At the revPBE level, VMoCo2Ni2 (C2) shows a near-Fermi-level density of states (DOS, window half-width ≈ 0.4 eV) of 1.214 states/eV per atom and an energy relative to the composition-weighted average of VMoNi4 and VMoCo4 in their C2/m forms of 16.16 meV per atom.

At the r²SCAN level, Si5C3Sn2 (Cm, #8) shows an average volume per atom of 15.8 Å3/atom.